Calculated properties

Formula; System; Method; Remark; Result
amorphous SiO₂ with 4.1 Si-CH₃ groups/nm²; "C atom (in a molecule with no bond to the surface; bonded to H and 2 C; one of 4 alike) of intact adsorbed benzotriazole, coverage 0.69 × 10¹⁴ cm⁻²"; r²SCAN on r²SCAN+rVV10 geometries; one small patch, and a learned potential made the glass; "atoms-in-molecules (AIM) charge on C in the ground state -0.04 e; Bader charge on C in the core-hole state, including the charge of the hole -1.24 e; screening electrons gained by the adsorbate with the core hole (Bader count, which overstates charge transfer) 0.07; initial-state C 1s CLS range over like atoms (max − min) 0.16 eV"
clean Ru(0001); "C atom (bonded to 2 F and C, and to Ru of the surface; C-F 1.35 to 1.48 Å, C-C 1.50 Å, C-surface Ru 2.10 Å) of intact adsorbed hexafluorobutadiene, coverage 0.99 × 10¹⁴ cm⁻²"; r²SCAN on r²SCAN+rVV10 geometries; -; "atoms-in-molecules (AIM) charge on C in the ground state 0.88 e; Bader charge on C in the core-hole state, including the charge of the hole 0.12 e; screening electrons gained by the adsorbate with the core hole (Bader count, which overstates charge transfer) 0.89"